vdW-DF-cx gives hexagonal Sc₃Zn₄Si₂ (space group P-62m) a formation energy of -0.61 eV atom⁻¹.

r²SCAN+D3(BJ) predicts that MgZn2Se3 (space group Cm) has a formation energy of -1.02 eV atom⁻¹.

PBEsol predicts that monoclinic BaP (space group C2/m) has a formation energy of -1.03 eV atom⁻¹.

PET-OMat-S (machine-learned potential) gives ZrNbMo4 (space group P-3m1) a formation energy of 0.00 eV atom⁻¹.